- the reaction CCHCCH(O)CH2CH2CC* → CCCH2CH2CH(C)O* + CHC* on Ir(100): rev-vdW-DF2 (remark: this method missed its lab check) barrier height from the adsorbed reactant to the transition state 1.43 eV